DFT results

Task: estimate the PBEsol ΔSCF on r2SCAN+rVV10 geometries result for a surface Al atom (bonded to 3 N, and to Cl of the adsorbate; 1.8 Å below the adsorbate-free surface's top heavy atom; one of 2 alike) beside intact adsorbed BCl3 on AlN(0001), with three F for every four top Al atoms (coverage 1.00 per nm²) (remark: its lab check passed, but had no case like this; the slab has an unscreened polarization field; the slab's own field lowers the top's lines by roughly 0.55 eV against the substrate's; a bond of the surface opens).
Answer: Al 2p3/2 BE shift from the substrate signal 0.25 eV

Q: What does PBEsol ΔSCF on r2SCAN+rVV10 geometries give for an Al atom (in CH3AlClO3; bonded to O and Cl, and to 3 O of the surface) of the adsorbed product of the step O-AlMeCl* + O3 → O-AlCl(OOOMe)* (earlier: AlMe2Cl monomer binds at O-H and loses Me as CH4) on hydroxylated α-Al<sub>2</sub>O<sub>3</sub> (0001) facet with bridge-bonded OH at a surface concentration of 15.3/nm² (adsorbate coverage of 0.73 per nm²) (remark: not checked against measurements; the product may have lower forms)?
A: The Al 2p3/2 photoelectron binding-energy shift ΔE<sub>b</sub>, taking Al bonded to 2 C and Cl in gaseous AlCl(CH3)2 as zero is -2.17 eV.

Task: estimate the RPBE ΔSCF on r2SCAN+rVV10 geometries result for a surface Al atom (bonded to 6 Ni and 3 Al, and to Cl of the adsorbate; 0.1 Å above the adsorbate-free surface's top heavy atom) beside intact adsorbed WOCl4 on NiAl(110) (clean surface) (adsorbate coverage of 1.08 per nm²) (remark: its lab check passed, but had no case like this; partly dissociated, with a bond stretched by over 18%).
Answer: Al 2p3/2 BE shift from the substrate signal 0.42 eV

Q: What does HSE06 ΔSCF on r2SCAN+rVV10 geometries give for an Al atom (bonded to 3 C, and to F of the surface) of intact adsorbed AlMe3 on Si(100)-(2×1), with one F on each dimer atom (coverage 0.85 per nm²) (remark: not checked against measurements; at best metastable, as a reacted form is lower)?
A: The Al 2p3/2 BE shift from Al bound to 3 C in gas-phase TMA is -1.26 eV.

Task: estimate the r2SCAN ΔSCF on r2SCAN+rVV10 geometries result for an Al atom (bonded to C and 2 Cl, and to Ru of the surface) of intact adsorbed AlMeCl2 on Ru(0001) fully covered with fcc-site H (adsorbate coverage of 0.99 per nm²) (remark: not checked against measurements).
Answer: core-level Al 2p3/2 binding-energy shift (relative to Al bonded to C and 2 Cl in gaseous AlMeCl2, after adding the adsorbate-free surface's work function) -3.31 eV, initial-state part of the Al 2p3/2 shift (relative to Al bonded to C and 2 Cl in gaseous AlMeCl2, after adding the adsorbate-free surface's work function) -0.85 eV and final-state (screening) part of the Al 2p3/2 shift (relative to Al bonded to C and 2 Cl in gaseous AlMeCl2, after adding the adsorbate-free surface's work function) -2.46 eV

Task: estimate the HSE06 ΔSCF on r2SCAN+rVV10 geometries result for an Al atom (bonded to 3 Cl, and to O of the surface) of intact adsorbed AlCl3 on bare α-quartz SiO2(0001), closed by siloxane bridges (coverage 0.70 per nm²) (remark: not checked against measurements).
Answer: Al 2p3/2 core-level shift with respect to Al bound to 3 Cl atoms in gaseous AlCl<sub>3</sub> -1.84 eV

Task: estimate the HSE06 ΔSCF on r2SCAN+rVV10 geometries result for an Al atom (bonded to 3 C, and to O of the surface) of intact adsorbed AlEt3 on OH- and NH-covered beta-phase Si<sub>3</sub>N<sub>4</sub>(0001) (6.0 and 6.0 per nm², respectively) (adsorbate coverage of 0.67 per nm²) (remark: not checked against measurements; the surface is metastable, as it has a lower form).
Answer: binding-energy shift of the Al 2p3/2 photoelectron peak relative to the Al site with 3 Al–C bonds in the gas-phase AlEt3 precursor -1.43 eV

Task: estimate the r2SCAN ΔSCF on r2SCAN+rVV10 geometries result for an Al atom (in CH2AlCl; bonded to C and Cl, and to C of the surface) of reacted AlMe2Cl (split into CH2AlCl (on C), CH3 (on C) and H (on C)) on unpassivated diamond (100) 2×1 with symmetric dimers (adsorbate coverage of 0.99 per nm²) (remark: not checked against measurements; other products may be lower).
Answer: Al 2p3/2 photoelectron binding-energy shift ΔE<sub>b</sub>, taking Al bonded to 2 C and Cl in gaseous AlCl(CH3)2 as zero -0.63 eV, Al 2p3/2 initial-state shift with respect to Al bound to 2 C and Cl in the gas-phase AlMe2Cl molecule 1.20 eV and Al 2p3/2 CLS final-state contribution (ref. Al bonded to 2 C and Cl, gaseous AlMe2Cl) -1.83 eV

Q: What does r2SCAN ΔSCF on r2SCAN+rVV10 geometries give for an Al atom (in CH3Al; bonded to C, and to 4 W of the surface) of the adsorbed product of the step AlMe2* → AlMe* + Me* (earlier: AlMe3 monomer dissociates at its bond to Me) on bare W(110) (coverage 0.88 per nm²) (remark: not checked against measurements; the product may have lower forms)?
A: The core-level Al 2p3/2 binding-energy shift (relative to Al bonded to 3 C in gaseous AlMe3, after adding the adsorbate-free surface's work function) is -2.62 eV, the initial-state part of the Al 2p3/2 shift (relative to Al bonded to 3 C in gaseous AlMe3, after adding the adsorbate-free surface's work function) is 1.08 eV and the final-state (screening) part of the Al 2p3/2 shift (relative to Al bonded to 3 C in gaseous AlMe3, after adding the adsorbate-free surface's work function) is -3.70 eV.

Q: What does PBEsol ΔSCF on r2SCAN+rVV10 geometries give for an Al atom (in AlCl; bonded to Cl, and to 3 O of the surface) of the adsorbed product of the step O-H* + O-AlMeCl* → (O)2AlCl* + CH4 (earlier: AlMe2Cl monomer binds at O-H and loses Me as CH4) on InGaZnO<sub>4</sub> (amorphous, 6.9 surface OH per nm²) (adsorbate coverage of 0.86 per nm²) (remark: not checked against measurements; one small patch, and a learned potential made the glass; the surface is metastable, as it has a lower form; the product may have lower forms)?
A: The Al 2p3/2 photoelectron binding-energy shift ΔE<sub>b</sub>, taking Al bonded to 2 C and Cl in gaseous AlCl(CH3)2 as zero is -2.13 eV.

Q: What does r2SCAN ΔSCF on r2SCAN+rVV10 geometries give for an Al atom (in AlCl2; bonded to 2 Cl, and to 2 O of the surface) of the adsorbed product of the step O-H* + AlCl3 → O-AlCl2* + HCl on amorphous HfO2 with 6.7 OH per nm² (coverage 0.84 per nm²) (remark: not checked against measurements; one small patch, and a learned potential made the glass; the product may have lower forms)?
A: The Al 2p3/2 core-level shift with respect to Al bound to 3 Cl atoms in gaseous AlCl<sub>3</sub> is -3.86 eV, the Al 2p3/2 XPS shift due to initial-state effects, relative to Al with 3 bonded Cl neighbors in AlCl<sub>3</sub> vapor is -2.81 eV and the final-state component ΔE<sub>final</sub> of the Al 2p3/2 shift from Al bonded to 3 Cl in AlCl<sub>3</sub> gas is -1.05 eV.

Task: estimate the PBEsol ΔSCF on r2SCAN+rVV10 geometries result for an Al atom (in CH3AlCl; bonded to C and Cl, and to 3 O of the surface) of the adsorbed product of the step O-H* + AlMe2Cl → O-AlMeCl* + CH4 on hydroxylated monoclinic ZrO<sub>2</sub>(001) surface (7.5 bridging OH/nm²) (adsorbate coverage of 0.93 per nm²) (remark: not checked against measurements; the product may have lower forms).
Answer: Al 2p3/2 photoelectron binding-energy shift ΔE<sub>b</sub>, taking Al bonded to 2 C and Cl in gaseous AlCl(CH3)2 as zero -2.09 eV

Q: What does r2SCAN ΔSCF on r2SCAN+rVV10 geometries give for an Al atom (in AlCl2; bonded to 2 Cl, and to 3 Co of the surface) of the adsorbed product of the step AlCl3 → AlCl2* + Cl* on clean Co(0001) (adsorbate coverage of 1.19 per nm²) (remark: not checked against measurements; the product may have lower forms)?
A: The XPS chemical shift of Al 2p3/2 vs. Al bonded to 3 Cl in AlCl<sub>3</sub>(g) (adsorbate-free surface work function added) is -4.10 eV, the Al 2p3/2 binding-energy shift excluding final-state relaxation, with the pre-adsorption surface work function added (reference: Al bonded to 3 Cl in gas-phase AlCl<sub>3</sub>) is -0.79 eV and the final-state (FS) term of the Al 2p3/2 CLS (ref. Al bound to 3 Cl in AlCl<sub>3</sub> gas, adsorbate-free surface WF added) is -3.31 eV.